DFT results

otherwise H-covered Si(001)-2×1 with rebonded SB steps, reaction GeH3SiH3(g) → GeH3* + SiH3* (dissociative adsorption) at two neighbouring rebonded atoms at a step's foot (bare Si and bare Si), 4.73 nm² cell / HSE06-D3(BJ)//r2SCAN+rVV10 (remark: not checked against measurements) / adsorption energy before reaction (negative if bound): -0.65 eV / reaction energy (from the separated reactants to the product, at the best site found): -2.96 eV
amorphous WO3 slab with a surface OH density of 4.1 per nm², modeling the native oxide on tungsten, reaction [C4H12NSi]H* + Ru(EtCp)2 → [C4H12NSi]Ru(EtCp)* + EtCpH (Ru(EtCp)2 = bis(ethylcyclopentadienyl)ruthenium) at a full inhibitor layer of bis(dimethylamino)dimethylsilane (bound by SiMe2(NMe2)2 + 2 H* → SiC4H13N* + C2H7N; 2.0 per nm²), 1.46 nm² cell, gas at 10 Pa / transition-state theory on optB88-vdW//r2SCAN+rVV10 (remark: not checked against measurements; a structure isn't fully relaxed; from a constrained structure, not a true saddle; one patch of a glass that a learned potential made; the final products' energy is unknown; with estimated vibrations) / log10 of the net rate per site in s⁻¹, ignoring competing reactions (150 °C): -45.4 / log10 of the net rate per site in s⁻¹, ignoring competing reactions (250 °C): -37.0 / log10 of the net rate per site in s⁻¹, ignoring competing reactions (350 °C): -31.2
the reaction Ir(acac)3(g) + 57/4 O2(g) → Ir(s) + 9 CO2(g) + 6 CO(g) + 21/2 H2O(g), acac: acetylacetonate / ωB97M-V with measured sublimation enthalpies (remark: this method missed its lab check) / reaction enthalpy at 298 K: -57.14 eV
the gas-phase reaction Ru(MeCp)(dmpd) + H2 → Ru(dmpd)H + MeCpH, dmpd: 2,4-dimethylpentadienyl / r2SCAN-D4//PBE0-D3(BJ) (remark: not checked against measurements) / reaction enthalpy at 298 K: 284.3 kJ/mol
gas-phase reaction Mg(iPr)2 → MgH(iPr) + propene / ωB97M(2)//PBE0-D3(BJ) (remark: not checked against measurements) / activation enthalpy at 298 K (one step): 139.0 kJ/mol
near-interface C dangling bond with three Si back-bonds at SiO2 on both polar faces of 4H-SiC, in model 3, 1.0 Å into the 4H-SiC from interface 2, the C face, (000-1), of 4H-SiC against SiO2 / HSE06 (remark: one site in one model; one charge is only metastable; this method failed its lab check) / vertical level above valence band of 4H-SiC (charge +1 to 0): 0.33 eV / relaxation energy after the vertical transition (charge +1 to 0): 0.46 eV / mass-weighted displacement ΔQ between the charge states (+1/0): 1.3 amu^½ Å
wurtzite gallium nitride, Nb replacing Ga (Nb_Ga), net spin 1 μB at charge +1 and 2 μB at charge 0 / r2SCAN + one-dimensional multiphonon theory with HSE06 coupling (remark: one charge would lose its carrier to a band; other routes probably dominate; such values missed their lab check badly, and real capture can be far faster) / direct multiphonon capture cross-section at 300 K (electron capture at charge +1): 3.3e-20 cm²
vacuum-separated Hf0.5Zr0.5O2 (110) slab containing 8 cation layers and constructed from the monoclinic structure (space group P21/c), Hf and Zr in alternate planes, at +1.5% biaxial strain, bare / PBEsol on r2SCAN+rVV10 geometries (remark: not checked against measurements) / surface energy (mean of both faces, relative to the equally strained crystal): 1.41 J/m2 / energy relative to the bulk monoclinic (P21/c) phase without strain: 448.3 meV per cation / energy of the equally strained crystal that it was cut from relative to the bulk monoclinic (P21/c) phase without strain: 17.1 meV per cation / magnitude of the difference between its faces' vacuum levels: 0.03 eV
perovskite CaTiO3 with 2 substitutional Ga_Ti and 1 V_O in 8 formula units, lowest arrangement found, stress-free, space group Pm, pseudocubic axes a ≤ b ≤ c, single domain at 0 K and fixed strain / PBEsol (remark: the same calculation in r2SCAN+rVV10 missed its lab check; functionals disagree over twofold along one direction; the cell is polar, so this may be a frozen ferroelectric's response; r2SCAN+rVV10 overestimates undoped CaTiO3's permittivity) / mean static permittivity: 160 / static permittivity along a: 86.9 / static permittivity along b: 83.0 / static permittivity along c: 309
reaction [Cu(H3SiO4)(H2O)5]⁺ ⇌ [Cu(H3SiO4)(OH)(H2O)3] + H2O + H⁺ in aqueous solution, ligand, in any protonation state: silicate / PBE0-D3(BJ)/SMD//B3LYP-D4 with 12 explicit outer waters (remark: the same calculation in ωB97M-V/SMD missed its lab check; the method's mean absolute error on like measurements is 2.2 log units) / pKa at 25 °C: 4.8
reaction Cu(hfac)2* → Cu(hfac)* + hfac* on Cu(111), hfac: hexafluoroacetylacetonate / harmonic transition-state theory on r2SCAN+rVV10//rev-vdW-DF2 (remark: the same calculation in rev-vdW-DF2 missed its lab check on barriers) / log10 of the forward rate constant in s⁻¹ (200 °C): 11.4 / log10 of the forward rate constant in s⁻¹ (300 °C): 11.6 / log10 of the forward rate constant in s⁻¹ (400 °C): 11.8 / log10 of the backward rate constant in s⁻¹ (300 °C, per site at unit coverages): 11.3 / log10 of the reaction probability per collision from the gas (300 °C): 0.0
InGaZnO4 (amorphous, low density, 5.53 g/cm³), O atom (bonded to 2 In and 2 Zn; 2.95 Å from the defect) at interstitial H (charge -1; as H on metal; nearest metals In at 1.9 Å, In at 2.0 Å, In at 3.6 Å, In at 3.7 Å and In at 3.7 Å) / r2SCAN (remark: such values missed their lab check; a learned potential made the glass; usually not the lowest form at this charge) / quadrupole coupling C_Q of ¹⁷O: 2.85 MHz / field-gradient asymmetry η: 0.81
Si(OSiH3)(SiH3)2–H species in the aqueous phase, before any attack on the bond shown by the dash / ωB97M-V/SMD//B3LYP-D4 / Si-H Wiberg bond order (bond to the leaving group): 0.92 / intrinsic atomic orbital charge on the central Si: 0.69 e / intrinsic atomic orbital charge on the leaving H: -0.14 e / HOMO energy: -9.360 eV / LUMO energy (may be a diffuse state): 0.817 eV
second transition state in the aqueous cleavage of the Si-O bond of Si(NHSiH3)2(OH)-OSiH3 (a cluster model of silicon oxynitride) by HF2⁻, 3 further explicit waters, etchant at 1 mol/L, associative path; at this point: Si-O breaks and H transfer / ωB97M-V/SMD//B3LYP-D4 / Si-O Wiberg bond order (bond to the leaving group): 0.39 / intrinsic atomic orbital charge on the central Si: 1.81 e / intrinsic atomic orbital charge on the leaving O: -0.92 e
Pca21-phase Hf0.5Zr0.5O2 with yttrium on 6.25% of its cation sites, 1.56% of its O sites vacant to compensate and a further 1.56% vacant without compensation, stress-free, one quasi-random Hf15Zr15Y2O62 cell, uniform polarization reversal with the polar and spacer layers swapping roles / HSE06 on r2SCAN+rVV10 geometries (remark: not checked against measurements; an electronic state is unsure) / switching barrier: 41.6 meV per formula unit
the gas-phase dissociation SiH3O → Si(O)H2 + H, parent molecule: siloxy radical / PBE0-D3(BJ)//ωB97X-D3(BJ) (remark: not checked against measurements) / bond dissociation energy at 0 K: 1.36 eV
monoclinic (P21/c) Hf0.5Zr0.5O2 with Sc on 6.25% of the cation sites and compensating vacancies on 1.56% of the O sites, stress-free, one quasi-random Hf15Zr15Sc2O63 cell / HSE06 on r2SCAN+rVV10 geometries (remark: not checked against measurements) / calculated band gap (counting any defect levels): 5.04 eV
bare Ru(0001), ordered monolayer of the alkyne C14H26 (R-C≡CH → RCC* + ½ H2, R = dodecyl), 3.97 molecules per nm², 1 per cell / rev-vdW-DF2 (remark: not checked against measurements) / reaction energy per molecule (from the uncoated surface and the gas, negative if favourable): -3.54 eV / reaction energy per area (from the uncoated surface and the gas, negative if favourable): -14.0 eV/nm² / work function of the uncoated surface: 5.35 eV
tetragonal niobium trialuminide (I4/mmm), Al monovacancy (V_Al), the 4d Al site, D022 structure / LAK + defect scattering theory (remark: not checked against measurements; only the initial slope, as a whole at.% may add far less; may not be converged with the cell's size) / residual resistivity in the dilute limit (averaged over directions): 155 μΩ cm per at.%
amorphous 1:2:1 indium-gallium-zinc oxide, In atom (with a share of the trapped electrons; neighbours O at 2.14, 2.20, 2.25, 2.26 and 2.27 Å; nearest metal Ga at 2.81 Å; 2.0 Å from the defect) at an O vacancy holding one H (charge -1; as H on metal; the missing O was bonded to 1 In, 2 Ga and 1 Zn; nearest metals Ga at 1.8 Å, In at 2.0 Å, In at 2.2 Å, Zn at 2.5 Å and In at 3.2 Å) / LAK ΔSCF on r2SCAN geometries (remark: not checked against measurements; a learned potential made the glass; the structure isn't a minimum in HSE06; metals trap two of the electrons, and in HSE06 such forms are almost never as stable as charge +1; without the cell's charged background, about 0.2 eV higher per unit of positive charge) / core-level In 3d binding-energy shift (relative to its element's mean in the defect-free film): -0.51 eV
amorphous MoO3 with 4.1 OH per nm² (a model of molybdenum's native oxide), MoCl5 adsorbed, 1.46 nm² cell / transition-state theory on r2SCAN+rVV10 (remark: not checked against measurements; one patch of a glass that a learned potential made) / Arrhenius activation energy of molecular desorption (250 °C): 1.04 eV / log10 of the prefactor of molecular desorption in s⁻¹ (250 °C): 17.5 / log10 of the rate constant of molecular desorption in s⁻¹ (150 °C): 5.0 / log10 of the rate constant of molecular desorption in s⁻¹ (250 °C): 7.4 / log10 of the rate constant of molecular desorption in s⁻¹ (350 °C): 9.0 / log10 of the rate constant of molecular desorption in s⁻¹ (450 °C): 10.2
clean InAs(110), reaction N (adatom) + As (top layer) → N (top layer) + As (adatom) (an adatom's exchange into the top layer), 1.57 nm² cell / transition-state theory on RPBE//r2SCAN+rVV10 (remark: not checked against measurements) / log10 of the rate constant of crossing the barrier in s⁻¹ (from an intermediate, 400 °C): 5.8 / log10 of the rate constant of crossing the barrier in s⁻¹ (from an intermediate, 550 °C): 7.0 / log10 of the rate constant of crossing the barrier in s⁻¹ (from an intermediate, 700 °C): 7.9
tetragonal P42/nmc HfO2, clamped to the polar phase's (101) plane at -1% biaxial strain, in its own lowest orientation / r2SCAN (remark: not checked against measurements) / shortest edge of the pseudocubic cell: 4.980 Å / middle edge of the pseudocubic cell: 5.076 Å / longest edge of the pseudocubic cell: 5.213 Å
SiO2 (amorphous, surface OH: 4.1 nm⁻²), band of the symmetric C-H stretch of CH3 bonded to Si (2 modes per cell) at the reacting site after the step O-H* + SiMe3(NMe2) → O-SiMe2(NMe2)* + CH4, 1.5 nm² cell / PBEsol (remark: not checked against measurements; one small patch, and a learned potential made the glass; the product may have lower forms; rough, from few k-points) / infrared intensity (per cell, summed over both in-plane directions): 810 km/mol